Calculated properties

gas-phase dissociation Hf(OiPr) → Hf + OiPr by CCSD(T)//ωB97X-D3(BJ) (remark: not checked against measurements; an atom's spin-orbit lowering may be too small) → bond dissociation energy at 0 K 5.44 eV
gas-phase dissociation Ta(OMe)3 → Ta(OMe)2 + OCH3 by ωB97M-V//ωB97X-D3(BJ) (remark: not checked against measurements; a ground state's spin is unsure) → bond dissociation energy at 0 K 4.69 eV
gas-phase dissociation HfF4(SMe2) → HfF4 + Me2S by ωB97M-V//ωB97X-D3(BJ) (remark: not checked against measurements) → bond dissociation energy at 0 K 0.77 eV
gas-phase bond fission HOCH<sub>2</sub>CH<sub>2</sub>OH → 2 CH<sub>2</sub>OH, parent molecule: ethylene glycol by PBE0-D3(BJ)//ωB97X-D3(BJ) (remark: not checked against measurements) → bond dissociation energy at 0 K 3.43 eV
the gas-phase dissociation EtCp → C7H8 (SMILES CCC1=CC=C[C]1) + H, parent molecule: ethylcyclopentadienyl radical by CCSD(T)//ωB97X-D3(BJ) (remark: not checked against measurements) → bond dissociation energy at 0 K 4.85 eV
gas-phase PH<sub>2</sub>Br fragmenting into PHBr and atomic hydrogen by r2SCAN-D4//ωB97X-D3(BJ) (remark: not checked against measurements) → bond dissociation energy at 0 K 3.11 eV
the gas-phase dissociation SeO(OH) → SeO + OH by PBE0-D3(BJ)//ωB97X-D3(BJ) (remark: not checked against measurements) → bond dissociation energy at 0 K 2.55 eV
gas-phase HfCl<sub>3</sub>(OH) fragmenting into HfCl<sub>2</sub>(OH) and atomic chlorine by PBE0-D3(BJ)//ωB97X-D3(BJ) (remark: not checked against measurements) → bond dissociation energy at 0 K 5.22 eV
the gas-phase dissociation VCl3I → VCl2I + Cl by B2GP-PLYP-D3(BJ)//ωB97X-D3(BJ) (remark: not checked against measurements) → bond dissociation energy at 0 K 3.55 eV
gas-phase SnFI<sub>3</sub> fragmenting into SnI<sub>3</sub> and atomic fluorine by CCSD(T)//ωB97X-D3(BJ) (remark: not checked against measurements) → bond dissociation energy at 0 K 4.54 eV
gas-phase dissociation GaH3(NCMe) → GaH3 + MeCN, NCMe: acetonitrile by r2SCAN-D4//ωB97X-D3(BJ) (remark: not checked against measurements) → bond dissociation energy at 0 K 0.65 eV
gas-phase dissociation RuCpEt(CO)2 → RuCpEt(CO) + CO by PBE0-D3(BJ)//ωB97X-D3(BJ) (remark: not checked against measurements) → bond dissociation energy at 0 K 1.65 eV
gas-phase dissociation ZnEt(NH2) → ZnEt + NH2 by ωB97M-V//ωB97X-D3(BJ) (remark: not checked against measurements) → bond dissociation energy at 0 K 3.59 eV
the gas-phase dissociation GeCl3(StBu) → GeCl3 + StBu by r2SCAN-D4//ωB97X-D3(BJ) (remark: not checked against measurements) → bond dissociation energy at 0 K 2.92 eV
the gas-phase dissociation SbFCl2 → SbFCl + Cl by B2GP-PLYP-D3(BJ)//ωB97X-D3(BJ) (remark: not checked against measurements) → bond dissociation energy at 0 K 3.44 eV
gas-phase dissociation SiMe(SiH3) → Si(SiH3) + CH3 by CCSD(T)//ωB97X-D3(BJ) (remark: not checked against measurements) → bond dissociation energy at 0 K 3.02 eV